Calculated properties

Calculations on the reaction O-SiH2(NEt2)* + O3 → O-SiH2(NEtCHMe-OOOH)* (oxidant's insertion; following O-H* + SiH2(NEt2)2 → O-SiH2(NEt2)* + HNEt2; the grafted Si is bonded to one O of the surface) on hydroxylated α-cristobalite SiO2(101) with 4.9 single silanols per nm² (cell cross-section 1.63 nm² parallel to the surface) with rev-vdW-DF2//r2SCAN+rVV10 (remark: not checked against measurements; one determinant describes ozone poorly; other bonds change too) yield an activation barrier (from an intermediate) of 0.17 eV, a transition-state energy (relative to the separated reactants) of -0.32 eV and a reverse barrier of 1.58 eV.
With rev-vdW-DF2//r2SCAN+rVV10, we obtain for the etch step (*Ge)GeHF2 + HCl(g) → *GeH + GeHClF2(g) (HCl breaking the last Ge-Ge back bond) on (111) surface of germanium with every outermost atom terminated by a single hydrogen atom (computational cell spanning 1.25 nm² in the surface plane) (remark: r2SCAN+rVV10 missed its lab check on barriers) an activation barrier (from the adsorbed state) of 1.50 eV, a transition-state energy (relative to the separated reactants) of 1.24 eV and a reverse barrier (from the adsorbed products) of 1.35 eV.
Calculations on the reaction O-H* + InMe3 → O-InMe2* + CH4 (first ligand exchange) on Si(111), with one OH on each top Si atom (calculated in a cell of 1.15 square nanometers) with HSE06-D3(BJ)//r2SCAN+rVV10 (remark: r2SCAN+rVV10 missed its lab check on barriers) yield an activation barrier (from the adsorbed state) of 0.67 eV, a transition-state energy (relative to the separated reactants) of -0.18 eV, a reverse barrier (from the adsorbed products) of 1.55 eV and an overall barrier (largest rise from any state to a later one, desorption included) of 0.67 eV.
With RPBE//r2SCAN+rVV10, we obtain for the reaction H* + H* → H2(g) (recombinative desorption) at neighbouring atoms of two dimers in one row (Ge-H and Si-H) on H/Ge(001)-(2×1) (cell cross-section 2.56 nm² parallel to the surface) (remark: r2SCAN+rVV10 missed its lab check on barriers) an activation barrier of 1.70 eV, a reverse barrier (from the adsorbed products) of 0.01 eV and an overall barrier (largest rise from any state to a later one, desorption included) of 1.70 eV.